First-principles data

PET-MAD-S 1.6 (machine-learned potential) gives ZnHfO$_3$ in R$\bar{3}$, #148 a volume of 11.5 Å³/atom.